HSE12s run on BaMnO₆SrTe (No. 216) (remark: not the ground state; doubtful: the cell and its end members may not have kept one structure) finished: ΔE_mix vs. Fm-3m Ba₂MnTeO₆ and Fm-3m Sr₂MnTeO₆ = 5.900 meV per atom